{"compound": "perovskite SrTiO3/CaTiO3 (110) superlattice", "system": "1 and 3 cation planes in turn, stress-free, space group Pcc2, pseudocubic axes a ≤ b", "method": "DFT (LDA)", "remark": "not checked against measurements; the cell is polar, so this may be a frozen ferroelectric's response; omits the quantum motion that keeps real SrTiO3 non-polar", "ionic dipole moment per unit volume from formal charges [μC cm⁻²]": 23.0}
{"compound": "anatase TiO2 with 1 La for Ti and 1 interstitial Li in 16 formula units", "system": "lowest arrangement found, stress-free, space group P1, the ideal anatase cell's axes a ≤ b", "method": "DFT (LDA)", "remark": "not checked against measurements; the cell is polar, so this may be a frozen ferroelectric's response; includes local shifts around the defects", "ionic dipole moment per unit volume from formal charges [μC cm⁻²]": 3.3}
{"compound": "KTaO3 with the perovskite structure", "system": "(110) thin film at a biaxial misfit strain of -2%, Amm2 symmetry, a ≤ b in pseudocubic notation", "method": "DFT-PBEsol", "remark": "not checked against measurements; functionals disagree on whether it's polar; the cell is polar, so this may be a frozen ferroelectric's response; the soft mode is very sensitive to the pseudopotentials", "ionic dipole moment per unit volume from formal charges [μC cm⁻²]": 3.1}
{"compound": "Ga-doped rutile TiO2 with 2 Ga replacing Ti and 1 O vacancy per 8 formula units", "system": "film orientation: (101), in-plane lattice: clamped to MoO2, space group: P1, configuration: lowest in energy found, axes: ideal rutile cell", "method": "DFT-PBEsol", "remark": "not checked against measurements; for one orientation of the dopants; the film keeps a shear from its dopants' order; undoped rutile TiO2 comes out much too soft; includes local shifts around the defects", "ionic dipole moment per unit volume from formal charges [μC cm⁻²]": 14.0}
{"compound": "(Na, F) co-substituted perovskite BaTiO3 (1 Na on Ba sites and 1 F on O sites per 8 formula units)", "system": "lowest-energy configuration found, zero stress, space group Cm, pseudocubic axes with a ≤ b ≤ c", "method": "DFT (LDA)", "remark": "not checked against measurements; functionals give different space groups; the cell is polar, so this may be a frozen ferroelectric's response; includes local shifts around the defects", "ionic dipole moment per unit volume from formal charges [μC cm⁻²]": 16.7}
{"compound": "anatase cell of 16 TiO2 units with scandium replacing 1 of the titanium atoms and 1 Li in the interstices", "system": "lowest-energy ordering found, stress-free Pmm2 structure, ideal anatase setting with a ≤ b", "method": "DFT (LDA)", "remark": "not checked against measurements; the cell is polar, so this may be a frozen ferroelectric's response; includes local shifts around the defects", "ionic dipole moment per unit volume from formal charges [μC cm⁻²]": 1.1}
{"compound": "anatase TiO2 with 1 Y for Ti and 1 interstitial Li in 16 formula units", "system": "lowest arrangement found, stress-free, space group P1, the ideal anatase cell's axes a ≤ b", "method": "r2SCAN+rVV10", "remark": "not checked against measurements; the cell is polar, so this may be a frozen ferroelectric's response; includes local shifts around the defects", "ionic dipole moment per unit volume from formal charges [μC cm⁻²]": 2.6}
{"compound": "perovskite CaTiO3 with 1 In substituting for Ti and 1 H interstitial per 8 formula units", "system": "minimum-energy configuration among those sampled, fully optimized, P1 symmetry, a ≤ b ≤ c in pseudocubic notation", "method": "r2SCAN+rVV10", "remark": "not checked against measurements; the cell is polar, so this may be a frozen ferroelectric's response; includes local shifts around the defects", "ionic dipole moment per unit volume from formal charges [μC cm⁻²]": 10.2}
{"compound": "perovskite SrTiO3/SrHfO3 (001) superlattice", "system": "1/3 superlattice, fully relaxed, space group Pc, pseudocubic axes with a ≤ b", "method": "r2SCAN+rVV10", "remark": "not checked against measurements; the cell is polar, so this may be a frozen ferroelectric's response; omits the quantum motion that keeps real SrTiO3 non-polar", "ionic dipole moment per unit volume from formal charges [μC cm⁻²]": 7.1}
{"compound": "perovskite-phase SrTiO3 with Pb occupying 1 of the Sr sites in 8 formula units", "system": "stress-free, space group R3, pseudocubic axes a ≤ b ≤ c", "method": "r2SCAN+rVV10", "remark": "not checked against measurements; the cell is polar, so this may be a frozen ferroelectric's response; omits the quantum motion that keeps real SrTiO3 non-polar; includes local shifts around the defects", "ionic dipole moment per unit volume from formal charges [μC cm⁻²]": 14.7}
{"compound": "Be-doped rock-salt MgO (4 Be replacing Mg in 16 formula units)", "system": "one quasi-random cell, (001) film clamped to the lattice of TiN, space group P1, pseudocubic axes a ≤ b", "method": "r2SCAN+rVV10", "remark": "not checked against measurements; the film keeps a shear from its dopants' order; includes local shifts around the defects", "ionic dipole moment per unit volume from formal charges [μC cm⁻²]": 53.0}
{"compound": "rutile TiO2 codoped with 1 Y_Ti and 1 Cl_O per 16 f.u.", "system": "energetically most favorable arrangement found, stress-free monoclinic cell (Cm), referred to ideal rutile axes with a ≤ b", "method": "DFT (LDA)", "remark": "not checked against measurements; the rutile cell can't hold a distortion that may lower it; the cell is polar, so this may be a frozen ferroelectric's response; its symmetry isn't settled; undoped rutile TiO2 comes out much too soft; includes local shifts around the defects", "ionic dipole moment per unit volume from formal charges [μC cm⁻²]": 20.6}